Calculated properties

HfMo intermetallic [P4/nmm] by DFT (PBE) -> cell volume per atom 18.7 Å³ per atom
ThVO4 [I41/amd] by r2SCAN meta-GGA -> volumetric mass density 6.57 g/cm³, energy above the lowest-energy combination of other phases 44 meV atom⁻¹, cohesive energy 7.01 eV per atom